Simulation summary

Calculations on H₄Pb₂CuO₄BrCl in P4mm, no. 99 with PBE+U (remark: doubtful: it includes the strain energy of another functional's geometry) yield a mixing energy relative to H₄Pb₂CuO₄Cl₂ and H₄Pb₂CuO₄Br₂ in the P4mm structure of 5.214 meV atom⁻¹.